Ga2B2N2SbAs in Cm, no. 8 | BLYP | density of states N(E) averaged over approximately EF ± 0.4 eV 0.081 states/eV per atom
Al3Ga2InAs4Sb2 in Cm, no. 8, uniaxially strained by +3% along [100], zero transverse strain | r2SCAN | lowest optical phonon frequency at Γ (imaginary shown as negative) 48.49 1/cm